First-principles data

HISS predicts that the (11-20) surface plane of CaLaPt4In2 (space group P-6m2) (6.9 Å thin film) (remark: doubtful) has a mean density of states in a window of roughly ±0.2 eV centred on EF of 0.272 states/eV per atom.

PBEsol+D3(BJ)+SOC gives the (100) surface plane of Ti2Ga5 (space group P4/mbm) (18.1 Å thin film) a mean density of states in a window of roughly ±0.2 eV centred on EF of 0.749 states/eV per atom.

PBEsol predicts that the (110) surface plane of TaRhCoZn (space group F-43m) (4.2 Å thin film) has a mean density of states in a window of roughly ±0.2 eV centred on EF of 0.552 states/eV per atom and a maximum local spin moment of 0.000 Bohr magnetons.

PBEsol predicts that ScTiPd2 (space group P4/mmm) has a mean density of states in a window of roughly ±0.2 eV centred on EF of 1.143 states/eV per atom, a mean carrier speed at the Fermi energy of 3.293 10⁵ m/s, an elastic modulus C11 of 131.3 GPa, an elastic modulus C12 of 142.5 GPa, an elastic modulus C13 of 126.7 GPa and an elastic modulus C33 of 145.1 GPa.

vdW-DF-cx predicts that the (010) surface plane of Sc6Sb3AsSe2 (space group C2/m) (5.9 Å thin film) has a mean density of states in a window of roughly ±0.2 eV centred on EF of 0.605 states/eV per atom.

PBEsol predicts that a (11-20) film of TiTaZnC (about 9 Å thick (on the ordered crystal's own axes), with Zr for the outermost Ti) has a mean density of states in a window of roughly ±0.2 eV centred on EF of 0.581 states/eV per atom.

r2SCAN predicts that the (100) surface of SrZn2Al2 (space group I4/mmm) (4.2 Å film) (remark: doubtful) has a mean density of states in a window of roughly ±0.2 eV centred on EF of 0.672 states/eV per atom.

HSEsol predicts that the (11-20) surface of RuNi (space group P3m1) (5.2 Å film) has a mean density of states in a window of roughly ±0.2 eV centred on EF of 0.400 states/eV per atom, a spin polarisation of the electronic states near the Fermi level of -9.88 % and a maximum local spin moment of 2.071 Bohr magnetons.

LDA predicts that the (100) surface plane of YCuBC (space group P4/nmm) (3.5 Å thin film) (remark: doubtful) has a mean density of states in a window of roughly ±0.2 eV centred on EF of 0.424 states/eV per atom.

LDA predicts that a (110) film of Nb2IrPd (about 8 Å thick) has a mean density of states in a window of roughly ±0.2 eV centred on EF of 0.920 states/eV per atom.

PBEsol predicts that LaIrSbO (space group P4/nmm) has a mean density of states in a window of roughly ±0.2 eV centred on EF of 0.335 states/eV per atom, a Hill shear modulus of 51.31 GPa, an E_Hill of 130.7 GPa, an elastic modulus C11 of 199.6 GPa, an elastic modulus C12 of 84.14 GPa and an elastic modulus C13 of 71.02 GPa.

SOGGA gives the (100) surface plane of SrMg2PtIn (space group I4mm) (10.9 Å thin film) a mean density of states in a window of roughly ±0.2 eV centred on EF of 0.582 states/eV per atom.

BEEF-vdW gives the (001) surface plane of HfNbSn (space group I4/mmm) (15.2 Å thin film) a mean density of states in a window of roughly ±0.2 eV centred on EF of 0.520 states/eV per atom.

r2SCAN+SOC predicts that the (101) surface plane of La2Sb (space group P4/nmm) (4.1 Å thin film) has a mean density of states in a window of roughly ±0.2 eV centred on EF of 1.068 states/eV per atom.

BEEF-vdW predicts that the (110) surface plane of FePd8 (space group I4/mmm) (11.6 Å thin film) has a mean density of states in a window of roughly ±0.2 eV centred on EF of 1.065 states/eV per atom, a spin polarisation of the electronic states near the Fermi level of -28.90 % and a maximum local spin moment of 3.322 Bohr magnetons.

AM05 gives a (11-20)-cut slab of potassium hexafluoroplatinate(V) (≈7-Å-thick layer) (remark: doubtful: the average over energy may be far from the value at the Fermi level itself, and can even change the other way) a mean density of states in a window of roughly ±0.2 eV centred on EF of 1.588 states/eV per atom.

LDA predicts that CrMn2Al (space group P4/mmm) (remark: doubtful) has a mean density of states in a window of roughly ±0.2 eV centred on EF of 0.834 states/eV per atom, a mean carrier speed at the Fermi energy of 2.116 10⁵ m/s, a spin polarisation of the electronic states near the Fermi level of -71.88 % and a maximum local spin moment of 0.800 Bohr magnetons.

HSEsol gives the (110) surface plane of nickel monoboride (space group I4_1/amd) (4.1 Å thin film) a mean density of states in a window of roughly ±0.2 eV centred on EF of 0.216 states/eV per atom.

r2SCAN+SOC gives the (100) surface plane of SrMgPtGa2 (space group Imm2) (4.4 Å thin film) (remark: doubtful) a mean density of states in a window of roughly ±0.2 eV centred on EF of 0.568 states/eV per atom.

BEEF-vdW predicts that the (100) surface plane of MoPtNi2 (space group I-4m2) (7.3 Å thin film) (remark: doubtful: the average over energy may be far from the value at the Fermi level itself, and can even change the other way) has a mean density of states in a window of roughly ±0.2 eV centred on EF of 1.044 states/eV per atom.

HSEsol predicts that a (001) film of ZrMnGe (about 14 Å thick (on the ordered crystal's own axes), with Hf for the outermost Zr) has a mean density of states in a window of roughly ±0.2 eV centred on EF of 0.391 states/eV per atom, a spin polarisation of the electronic states near the Fermi level of -27.60 % and a maximum local spin moment of 3.232 Bohr magnetons.

r2SCAN predicts that the (11-20) surface plane of Mg7In2 (space group P-31m) (5.5 Å thin film) (remark: doubtful: the cells may differ in a second way, such as a distortion that only some of them made, so their differences needn't come from the stated change) has a mean density of states in a window of roughly ±0.2 eV centred on EF of 0.359 states/eV per atom.

BLYP gives the (110) surface plane of Ir5Rh (space group Amm2) (3.5 Å thin film) a mean density of states in a window of roughly ±0.2 eV centred on EF of 1.532 states/eV per atom.

PBEsol gives a (110) film of IrCu (about 8 Å thick ({110} on the underlying tetragonal axes), with Ru for the outermost Cu) a mean density of states in a window of roughly ±0.2 eV centred on EF of 1.299 states/eV per atom.